First-principles data

[r²SCAN+rVV10] Li1 O1(001) in No. 62, slab thickness = 9.2 Å: E_vac − E_VBM = 4.13 eV
[DFT-HSE06] Ag2 Ca3 F8(100) in No. 10, slab thickness = 20.0 Å (remark: doubtful: the cell may not be fully relaxed): E_vac − E_VBM = 6.76 eV
[DFT-PBEsol] Au1 Ca1 Sb1(11-20) in No. 186, slab thickness = 4.6 Å: E_vac − E_VBM = 3.78 eV
[DFT-r2SCAN] Se4 Te1 Zr1 in No. 10, nanosheet, 2-layer: E_vac − E_VBM = 5.80 eV
[BEEF-vdW] LiAuS2 in C2/m, (110) surface, 12.6 Å film: E_vac − E_VBM = 5.61 eV
[HISS] Ac1 H1 O2(100) in No. 4, slab thickness = 8.5 Å: E_vac − E_VBM = 5.79 eV
[HISS] Ir2 Ni1 O6(001) in No. 136, slab thickness = 13.9 Å (remark: doubtful): E_vac − E_VBM = 5.85 eV
[rev-vdW-DF2] Al1 Se1 in No. 186, nanosheet, 4-layer: E_vac − E_VBM = 5.54 eV
[DFT-HSE06] PbSnSTe in Cm, (010) surface, 4.3 Å film: E_vac − E_VBM = 5.09 eV
[HISS] orthorhombic BiVO4(010), slab thickness = 5.9 Å: E_vac − E_VBM = 8.94 eV
[DFT (LDA)] Ba1 O3(010) in No. 41, slab thickness = 14.3 Å: E_vac − E_VBM = 4.43 eV
[DFT-HSE06] Cd1 Se2 Zn1(11-20) in No. 160, slab thickness = 6.2 Å: E_vac − E_VBM = 6.27 eV
[HISS] Al1 Ga1 In2 Se6(001) in No. 15, slab thickness = 5.3 Å: E_vac − E_VBM = 6.49 eV
[HSE12s] Fr2 Te3 Zn2(010) in No. 12, slab thickness = 11.2 Å (remark: doubtful: the cell's symmetry or starting geometry may have kept it from a lower structure): E_vac − E_VBM = 4.46 eV
[HSE12+SOC] LiTlZnSe2 in C2/m, (010) surface, 8.3 Å film: E_vac − E_VBM = 5.62 eV
[mBEEF] Rb2TeCl6 in I4/m, (101) surface, 5.9 Å film: E_vac − E_VBM = 6.67 eV
[DFT-PBEsol] Fr1 Lu1 Se2, thin film exposing the (11-20) face, ≈8-Å-thick layer with the outermost Fr substituted by Cs, indices in the ordered crystal's lattice basis: E_vac − E_VBM = 4.23 eV
[HSE12s] KCdBiCl6 in P312, (11-20) surface, 6.9 Å film: E_vac − E_VBM = 8.31 eV
[DFT-HSE06] As1 Ga1 S1 Zn1(11-20) in No. 160, slab thickness = 5.9 Å: E_vac − E_VBM = 5.98 eV
[DFT-HSE06] Cd2 Se3 Zn1, thin film exposing the (110) face, approximately 8 Å in thickness, {21-30}-oriented in the parent hexagonal frame, tellurium in place of the outermost selenium: E_vac − E_VBM = 6.25 eV
[DFT-PBEsol] Ge2 Si1 Sn1(110) in No. 44, H-terminated 11.8 Å slab: E_vac − E_VBM = 4.48 eV
[DFT-HSE06] Al2B2P3As in P3m1, (11-20) surface, 7.0 Å film: E_vac − E_VBM = 5.78 eV
[DFT-r2SCAN] Ruddlesden-Popper Sr2TiO4(100), slab thickness = 3.9 Å: E_vac − E_VBM = 4.33 eV
[DFT (LDA)] Cd2SeTe in Pmn21, (110) surface, 8.0 Å film: E_vac − E_VBM = 5.59 eV
[rev-vdW-DF2] In5 N1 P2 Sb2(11-20) in No. 160, slab thickness = 6.3 Å (remark: doubtful: the cells may differ in a second way, such as a distortion that only some of them made, so their differences needn't come from the stated change): E_vac − E_VBM = 5.04 eV
[DFT-HSE06] Hg1 K2 Te2(010) in No. 12, slab thickness = 14.1 Å: E_vac − E_VBM = 5.19 eV
[SG4] At1 H4 N1(110) in No. 215, slab thickness = 6.2 Å: E_vac − E_VBM = 4.88 eV
[vdW-DF2] TlInF3 in I4/mmm, (100) surface, 8.6 Å film: E_vac − E_VBM = 5.82 eV
[DFT-r2SCAN] Fe2 Na2 O1 Se2(100) in No. 139, slab thickness = 4.0 Å: E_vac − E_VBM = 3.74 eV
[PBEsol+D3] PbFCl-type BaFI(100), slab thickness = 6.9 Å: E_vac − E_VBM = 4.56 eV
[DFT-r2SCAN] KNO2 in P21/c, (010) surface, 4.8 Å film: E_vac − E_VBM = 5.33 eV
[DFT-PBEsol] Ag2 Cl3 Na1(100) in No. 139, slab thickness = 3.9 Å: E_vac − E_VBM = 5.80 eV